Computed values

Within DFT-PBEsol, GaNi2V (100) (I4/mmm) (3.9 Å thin film) is found to have a surface formation energy of 2.0 J m-2. ordered Hf0.5Zr1.5Pd (110) (P4mm) (4.7 Å thin film) was studied in MS-PBEl, where its work function equals 3.8 eV. Within hybrid DFT (HSE06), In2Ti (100) (Cmmm) (8.5 Å thin film) is found to have a work function of 4.3 eV. A tantalum dopant on a zirconium site (TaZr) in WZrO4 (I41/amd) (on 1 of 4 sublattice sites) was studied in revTPSS (remark: doubtful: it includes the strain energy of another functional's geometry), where its substitution energy equals 3.2 eV.